Calculated properties

| Formula | Symmetry | Theory | Magnetization M [μ_B/atom] |
|---|---|---|---|
| tetragonal Bi2NiO4 | P4/ncc, no. 130 | r2SCAN | 0.00 |